{"compound": "tetragonal MgHf3Pd4", "space_group": "P4/mmm", "system": "neutral Hf vacancy (site 3 of 3), calculated in a cell of 32 atoms", "method": "MGGAC", "density of states N(E) averaged over approximately EF ± 0.4 eV [states/eV per atom]": 0.700}
{"compound": "rhombohedral Y3Zn2Al7", "space_group": "R-3m", "method": "hybrid DFT (HSE06)", "remark": "doubtful", "density of states N(E) averaged over approximately EF ± 0.4 eV [states/eV per atom]": 0.267}
{"compound": "cubic Ca2PtPd", "space_group": "Fm-3m", "method": "hybrid DFT (HSE06)", "density of states N(E) averaged over approximately EF ± 0.4 eV [states/eV per atom]": 0.217}
{"compound": "orthorhombic La2Cu2O5", "space_group": "Pbam", "system": "substitutional Gd impurity at the La site, substitution level 1/8", "method": "DFT (r2SCAN)", "remark": "doubtful: the cells may be in different spin or electronic states, so their differences needn't come from the stated change", "density of states N(E) averaged over approximately EF ± 0.4 eV [states/eV per atom]": 0.170}
{"compound": "A15 V3Ge", "space_group": "Pm-3n", "system": "substitutional La impurity at the vanadium site, substitution level 1/24", "method": "rev-vdW-DF2", "density of states N(E) averaged over approximately EF ± 0.4 eV [states/eV per atom]": 1.148}
{"compound": "Mg3Ir2RhSn3", "space_group": "P-62m", "method": "rev-vdW-DF2", "density of states N(E) averaged over approximately EF ± 0.4 eV [states/eV per atom]": 0.446}
{"compound": "Ti4Al3", "space_group": "Cmmm", "system": "neutral Ti vacancy (15-fold site), 28-atom cell", "method": "DFT (r2SCAN)", "density of states N(E) averaged over approximately EF ± 0.4 eV [states/eV per atom]": 0.727}
{"compound": "Hf2Ir2Co2InGa", "space_group": "P-4m2", "system": "neutral Ir vacancy, 32-atom cell", "method": "DFT-PBEsol", "density of states N(E) averaged over approximately EF ± 0.4 eV [states/eV per atom]": 0.473, "spin polarization around the Fermi energy [%]": 24.23, "total magnetization of the cell [μB]": 5.07, "largest single-site spin moment (m_max) [μB]": 0.912}